formula & space group & system & method & remark & electron affinity (EA) [eV] & experiment \\
\hline
YFeF6 & C2/m & (100) surface, 13.1 Å film & SCAN+rVV10 & - & 8.14 & - \\
cesium gold hydride (CsAuH$_3$) & I4/mmm, no. 139 & (1 0 0) facet, film 6.2 angstroms in thickness & PBEsol & - & 1.88 & - \\
thortveitite-type Ca$_2$As$_2$O$_7$(1 1 0) & C2/m, no. 12 & film 16.6 angstroms in thickness & PBEsol+D3(BJ) & doubtful: the cells may differ in a second way, such as a distortion that only some of them made, so their differences needn't come from the stated change & 2.75 & - \\
MgZnSSe(10$\bar{1}$0) & P6$_3$mc, no. 186 & film 10.4 angstroms in thickness & r2SCAN & - & 3.49 & - \\
CuB₂C₈N₈ & C2/m & atomically thin sheet, number of layers: 1 & rVV10 & - & 7.96 & - \\
Cs$_2$OsCl$_5$Br(1 0 0) & I4mm, no. 107 & film 14.6 angstroms in thickness & r2SCAN & - & 5.21 & - \\
KLi₂LuSb₂ & P-3m1, #164 & (11-20) surface plane, 9.2-Å-thick slab & HSE06 & - & 2.33 & - \\
Sc2Se3 & P-3m1 & sheet, 2 layers & SCAN+rVV10 & - & 4.94 & - \\
SrH$_4$N$_2$(0 0 1) & I4$_1$/amd, no. 141 & film 5.5 angstroms in thickness & optPBE-vdW & - & 2.17 & - \\
α-Rb$_2$Te(0 1 0) & - & film 11.0 angstroms in thickness & r2SCAN & - & 1.32 & Rb2Te (phase not stated): electron affinity = 0.5 eV \\
strontium nickel oxide (SrNiO$_3$) & P6$_3$mc, no. 186 & (10$\bar{1}$0) facet, film 4.6 angstroms in thickness & r2SCAN & - & 2.65 & - \\
mercury zinc sulfide (HgZnS$_2$) & - & thin film exposing the (11$\bar{2}$0) face, approximately 8 Å thick, indexed in the ordered unit cell, with Te on the outermost S sites & PBEsol+D3(BJ) & - & 3.97 & - \\